{"formula": "InPbI₂Br", "sg": "Cm, no. 8", "xc": "DFT (r2SCAN)", "density [g/cm³]": 5.208, "mean distance to the nearest neighbour [Å]": 3.112, "lattice constant a [Å]": 15.07, "lattice constant b [Å]": 4.638, "lattice constant c [Å]": 12.40, "β of the conventional cell [°]": 105.3}
{"formula": "In₂Te₅", "sg": "I4/m, no. 87", "case": "(001) in-plane biaxial strain of -4.5%", "xc": "HSE12s", "computed band gap [eV]": 1.21}
{"formula": "Cd2HgS2Te", "sg": "I-4m2", "xc": "Stillinger-Weber (force field)", "bulk modulus [GPa]": 55}
{"formula": "WF₅", "sg": "C2/c, no. 15", "case": "(001) in-plane biaxial strain of +2.4%", "xc": "rVV10", "volume [Å³ per atom]": 14.6}